Q: What does PBE+D3(BJ) give for MoBr3 (molybdenum tribromide) in P6_3/mcm, #193 (+1.6% biaxial strain in the (10-10) plane) (remark: doubtful: the k-mesh, or the interpolation on it, may be too coarse)?
A: The total magnetic moment per atom is 0.54 μB/atom.

Task: estimate the HSEsol result for Li2VO3 in Cc, #9.
Answer: total magnetic moment per atom 0.17 μB/atom